| crystal | space group | functional | E_form [eV atom⁻¹] |
|---|---|---|---|
| strontium copper nickel fluoride SrCuNiF₆ | C2 | GGA-PBEsol | -2.33 |